DFT results

Formula  Symmetry  Case  observed  Functional  Remark  Result
Rh (metallic rhodium)  -  (311) thin film, around 11 angstroms thick, outermost rhodium swapped out for ruthenium  -  RPBE  -  density of states within about 0.2 eV of the Fermi level 1.556 states/eV per atom
MnCoPtNi  Pmm2  (110) surface, 6.4 Å film  -  DFT-PBEsol  -  density of states within about 0.2 eV of the Fermi level 1.152 states/eV per atom; spin polarisation near the Fermi level -43.10 %; largest spin moment on one atom 3.684 μB
NiFe(110)  P4/nmm, No. 129  7.0 Å thick layer  -  DFT (LDA)  -  density of states within about 0.2 eV of the Fermi level 1.132 states/eV per atom; spin polarisation near the Fermi level -62.96 %; largest spin moment on one atom 2.960 μB
La$_{2}$Pd$_{4}$CdPb(10$\bar{1}$0)  P$\bar{3}$m1, No. 164  8.1 Å thick layer  -  revPBE  -  density of states within about 0.2 eV of the Fermi level 0.668 states/eV per atom
awaruite (Ni$_{3}$Fe)  -  -  ordered moment = 2.99 μB (Cu3Au type, for Fe, ordered state)  DFT (LDA)  -  density of states within about 0.2 eV of the Fermi level 0.798 states/eV per atom; mean Fermi velocity 2.989 10⁵ m/s; spin polarisation near the Fermi level -59.75 %; largest spin moment on one atom 2.737 μB
PdPb$_{2}$  I4/mcm, No. 140  -  -  DFT (LDA)  -  density of states within about 0.2 eV of the Fermi level 0.479 states/eV per atom
AuCu3-type ScIn$_{3}$(111)  -  5.1 Å thick layer  -  DFT-PBE  doubtful  density of states within about 0.2 eV of the Fermi level 0.971 states/eV per atom
Ta$_{2}$TiC$_{3}$(001)  Immm, No. 71  9.4 Å thick layer  -  DFT-PBE  -  density of states within about 0.2 eV of the Fermi level 0.366 states/eV per atom